Computed values

compound & symmetry & case & method & remark & result \\
\hline
Rb2TaNbO6 & Imm2 & - & r2SCAN+rVV10 & - & calculated min. direct gap 2.871 eV \\
CaRuPb2O6 & R-3 & - & PBEsol & - & net magnetization 0.1 μB per atom \\
Sr2Bi2O2Se3 & C2/m & (001) plane strained biaxially by +3% & r2SCAN0 & - & calculated min. direct gap 2.556 eV \\
LaLuAsBi & R3m & - & MACE-MPA-0 (machine-learned potential) & - & lowest Γ-point phonon frequency excluding acoustic modes (imaginary reported as negative) 91.33 cm^-1 \\
PdAuAg2Ga6 & P2 & - & r2SCAN & - & average Ga-site bond length (first coordination sphere) 2.763 Å \\
Pt3HgIn2 & P4/mmm & - & HSE06 & doubtful: it includes the strain energy of another functional's geometry & heat of formation -0.4 eV/atom \\
Hf2Ti2Cu3 & P3m1 & - & HSE06 & - & average DOS within approximately ±0.2 eV of the Fermi level 0.957 states/eV per atom \\
Pb2RuTaO6 & P4/mmm & - & rMS-RPBEl & - & heat of formation -1.4 eV/atom \\
Rh3Au & Cmmm & - & PBEsol+DMFT & - & calculated bandgap 0.0 eV \\
Hg5S3Se2 & Cm & - & PBEsol & - & volume per atom 27 Å³/atom \\
Cs2Ag2HfS4 & C222 & - & PBEsol & - & volume per atom 28 Å³/atom \\
Li6UO6 & R-3m & (0001) plane strained biaxially by +2% & r2SCAN & doubtful & harmonic average of the effective mass of holes over crystal directions 2.526 m_0 \\